Calculated properties

PBEsol ΔSCF on r2SCAN+rVV10 geometries run on a-InGaZnO4 (6.9 OH/nm²), Zn atom (in HOZn; bonded to O, and to 3 O of the surface) of the adsorbed product of the step O-ZnEt* + H2O → O-Zn(OH)* + C2H6 (earlier: ZnEt2 binds at O-H and loses Et as C2H6), surface concentration Γ = 0.86 nm⁻² (remark: its lab check passed, but had no case like this; one small patch, and a learned potential made the glass; the surface is metastable, as it has a lower form; the product may have lower forms) finished: Zn 2p3/2 binding energy shift relative to the substrate peak = 0.96 eV